With HSE, we obtain for the (110) surface of tetragonal TiCoAgAl (P4mm) (film thickness 12.1 Å) an E$_{vac}$ − E$_{F}$ of 4.18 eV.

With r2SCAN+SOC, we obtain for the (110) surface of cubic LaYAg$_{2}$ (Fm$\bar{3}$m) (film thickness 13.0 Å) an E$_{vac}$ − E$_{F}$ of 3.00 eV.

Calculations on the (010) surface of orthorhombic V$_{5}$Mn$_{6}$Ge (Cmmm) (film thickness 12.0 Å) with BEEF-vdW (remark: doubtful) yield an E$_{vac}$ − E$_{F}$ of 4.91 eV.

Calculations on the (110) surface of tetragonal Ti$_{2}$NiAu (P4mm) (film thickness 8.9 Å) with BEEF-vdW yield an E$_{vac}$ − E$_{F}$ of 4.54 eV.

Calculations on the (110) surface of NbPt2 (Immm) (4.6 Å film) with HISS yield an E$_{vac}$ − E$_{F}$ of 4.76 eV.

Calculations on Ba substituting for K in a sheet of KOsOBr4 (1 in 4) with GGA-PBEsol (remark: doubtful) yield an E$_{vac}$ − E$_{F}$ of 6.19 eV.

Calculations on the (001) surface of monoclinic ZrGa$_{2}$Al$_{3}$ (C2/c) (film thickness 11.7 Å) with HSE yield an E$_{vac}$ − E$_{F}$ of 4.06 eV.

With r²SCAN, we obtain for a (10$\bar{1}$0)-oriented slab of Cu$_{5}$Al (t$_{film}$ ≈ 8 Å, surface ∥ parent {11-20}_hex, Ag replacing the outermost Cu) an E$_{vac}$ − E$_{F}$ of 4.15 eV.